1. inverse spinel MgGa2O4 [Imma], Ti substituting for Ga (6-fold site), 1 in 8: PBEsol (remark: doubtful: the moment doesn't fit the electron count, so bands are partly filled on this k-mesh) net spin moment of the cell 0.737 μB, largest spin moment on one atom 0.626 μB
2. rhombohedral Ag2ReCl6 [R-3, No. 148], neutral vacancy on the Re sublattice (V_Re), 36-atom supercell: rVV10 (remark: not the ground state) net spin moment of the cell 5 μB, largest spin moment on one atom 1.103 μB
3. rhombohedral AlInPAs [R3m, No. 160], neutral interstitial As (As_i), 32-atom supercell: r2SCAN+D3(BJ)-ATM (remark: doubtful) net spin moment of the cell 0.104 μB, largest spin moment on one atom 0.023 μB
4. ferroelectric LiTaO3 [R3c], Zn substituting for Li, 1 in 8: optB88-vdW (remark: doubtful) net spin moment of the cell 0.035 μB, largest spin moment on one atom 0.007 μB
5. rutile GeO2, Fe incorporated on the Ge sublattice (Fe_Ge), site fraction 1/8: PBE net spin moment of the cell 2 μB, largest spin moment on one atom 1.687 μB
6. orthorhombic SbSI [Pnma, No. 62], Te incorporated on the I sublattice (Te_I), 12.5% Te-doped: PBEsol+D3(BJ) (remark: doubtful: the moment doesn't fit the electron count, so bands are partly filled on this k-mesh) net spin moment of the cell 0.766 μB, largest spin moment on one atom 0.382 μB
7. trigonal ordered AlSe0.75S0.25 [P3m1, No. 156], Cd incorporated on the Al sublattice (Cd_Al) (site 3 of 4), site fraction 1/16: HSEsol (remark: doubtful) net spin moment of the cell 0.987 μB
8. tetragonal ZrO2 [P4_2/nmc, No. 137], H incorporated on the O sublattice (H_O), site fraction 1/16: PBEsol net spin moment of the cell 0.999 μB, largest spin moment on one atom 0.202 μB